Computed values

According to rVV10, ZrSnPtSe$_{3}$Te$_{3}$ (#8) has an avg. distance from Pt to its 6 NNs of 2.641 Å and an avg. distance from Sn to its 6 NNs of 2.830 Å.

At the SG4 level, a (10-10)-oriented surface of Sc$_{4}$RhCu$_{2}$Ga (#166) (4.0 Å thin film) shows a mean density of states in a window of roughly ±0.2 eV centred on E$_{F}$ of 1.048 states/eV per atom.

At the PET-MAD-S 1.6 (machine-learned potential) level, Nb3V3C4 (Amm2) shows a bulk elastic modulus of 277 GPa.

At the PBEsol+D3(BJ) level, Ge substituting for C (site 2 of 2) in CsCaCO3F (P-62m) (1 in 6) (remark: doubtful: it includes the strain energy of another functional's geometry) shows a substitution energy E$_{sub}$ of 2.27 eV.

According to GGA-PBEsol, substitutional Ga on the Sb site (4-fold site) in UPdSb$_{2}$ (#129) (1 of 16 replaced) has a cell parameter a of 4.306 Å, a c-axis lattice parameter of 9.368 Å, an average nearest-neighbor distance at the 4-coordinate dopant site of 2.602 Å and a ΔV/V (per-atom volumes) of -0.587 %.

At the GGA-PBEsol level, substitutional W on the Ti site in ordered Hf$_{0.25}$Zr$_{0.5}$Ti$_{0.25}$N (#187) (1 of 4 replaced) shows a mean density of states in a window of roughly ±0.4 eV centred on E$_{F}$ of 0.314 states/eV per atom.

At the HSE06 level, Sb substituting for Si in Mg2SiO4 (P-3m1) (1 in 6) (remark: doubtful: it includes the strain energy of another functional's geometry) shows a substitution energy E$_{sub}$ of 7.20 eV.

According to LDA, Pb substituting for Ge (site 2 of 3) in Y2CuNi3Ge4 (P-4m2) (1 in 12) (remark: doubtful: it includes the strain energy of another functional's geometry) has a substitution energy E$_{sub}$ of 1.86 eV.